rev-vdW-DF2 gives CHNH₂_ads → CHNH_ads + H_ads on silicon-terminated CoSi₂(111) a dTS(N-H), breaking bond of 1.54 Å, a TS imaginary mode frequency with a frozen slab (absolute value) of 989 1/cm, a net Bader charge of the adsorbate at the transition state of -0.54 e and a zero-point energy correction to the forward activation energy of -0.24 eV. rev-vdW-DF2 predicts that the reaction NH* + O* → OH* + N* on Mo(110) has a dTS(N-H), breaking bond of 1.40 Å, a forming H-O bond distance at the TS of 1.22 Å, a TS imaginary mode frequency with a frozen slab (absolute value) of 1521 1/cm, a net Bader charge of the adsorbate at the transition state of -1.88 e and a zero-point energy correction to the forward activation energy of -0.12 eV. rev-vdW-DF2 predicts that the reaction MoO(NH3)Cl2* → MoO(NH2)Cl2* + H* on Mo/N-terminated β-Mo2N(001) has a dTS(N-H), breaking bond of 1.29 Å, a TS imaginary mode frequency with a frozen slab (absolute value) of 1033 1/cm, a net Bader charge of the adsorbate at the transition state of -1.13 e and a zero-point energy correction to the forward activation energy of -0.16 eV. rev-vdW-DF2 predicts that the Ta(CH₃O)₃(NH)*-to-Ta(CH₃OH)(CH₃O)₂N* step on an ε-TaN(101̄1) slab terminated by N atoms has a dTS(N-H), breaking bond of 1.41 Å, a forming O-H bond distance at the TS of 1.15 Å, a TS imaginary mode frequency with a frozen slab (absolute value) of 984 1/cm, a net Bader charge of the adsorbate at the transition state of -0.48 e and a zero-point energy correction to the forward activation energy of -0.12 eV. rev-vdW-DF2 gives the surface reaction Ti(NH₂)F_ads → Ti(NH)F_ads + H_ads on TiN(100), N/Ti termination (remark: the barrier may be too low, as DFT didn't follow the whole path) a dTS(N-H), breaking bond of 1.44 Å, a TS imaginary mode frequency with a frozen slab (absolute value) of 1221 1/cm, a net Bader charge of the adsorbate at the transition state of -0.29 e and a zero-point energy correction to the forward activation energy of -0.15 eV. rev-vdW-DF2 predicts that the reaction NHNH* → NHN* + H* on Ru(0001) has a dTS(N-H), breaking bond of 1.46 Å, a TS imaginary mode frequency with a frozen slab (absolute value) of 1195 1/cm, a net Bader charge of the adsorbate at the transition state of -0.64 e and a zero-point energy correction to the forward activation energy of -0.20 eV. rev-vdW-DF2 predicts that scission of CNH₂* into CNH* and H* on γ-TiAl(110) terminated by Al has a dTS(N-H), breaking bond of 1.33 Å, a TS imaginary mode frequency with a frozen slab (absolute value) of 1201 1/cm, a net Bader charge of the adsorbate at the transition state of -2.10 e and a zero-point energy correction to the forward activation energy of -0.19 eV. rev-vdW-DF2 predicts that the reaction HMe-amd* → Me-amd* + H* on Rh(111) (HMe-amd: N,N'-dimethylacetamidine, Me-amd: N,N'-dimethylacetamidinate) has a dTS(N-H), breaking bond of 1.48 Å, a TS imaginary mode frequency with a frozen slab (absolute value) of 872 1/cm, a net Bader charge of the adsorbate at the transition state of -0.08 e and a zero-point energy correction to the forward activation energy of -0.21 eV. rev-vdW-DF2 gives the reaction HN(CH3)2* → N(CH3)2* + H* on Si-terminated C49-TiSi2(021) (axes a < c < b) a dTS(N-H), breaking bond of 1.56 Å, a TS imaginary mode frequency with a frozen slab (absolute value) of 1087 1/cm, a net Bader charge of the adsorbate at the transition state of -0.65 e and a zero-point energy correction to the forward activation energy of -0.24 eV. rev-vdW-DF2 predicts that CH₂NH_ads → CH₂N_ads + H_ads on silicon-terminated Mo₃Si(110) has a dTS(N-H), breaking bond of 1.40 Å, a TS imaginary mode frequency with a frozen slab (absolute value) of 1282 1/cm, a net Bader charge of the adsorbate at the transition state of -1.17 e and a zero-point energy correction to the forward activation energy of -0.20 eV. rev-vdW-DF2 gives the reaction CH3NHC* → CH3NC* + H* on W(110) a dTS(N-H), breaking bond of 1.41 Å, a TS imaginary mode frequency with a frozen slab (absolute value) of 1408 1/cm, a net Bader charge of the adsorbate at the transition state of -1.01 e and a zero-point energy correction to the forward activation energy of -0.22 eV. rev-vdW-DF2 predicts that the H-transfer step from adsorbed CCHNHC to the Ni(111) surface, CCHNHC* → CCHNC* + H* has a dTS(N-H), breaking bond of 1.48 Å, a TS imaginary mode frequency with a frozen slab (absolute value) of 1291 1/cm, a net Bader charge of the adsorbate at the transition state of -0.86 e and a zero-point energy correction to the forward activation energy of -0.20 eV.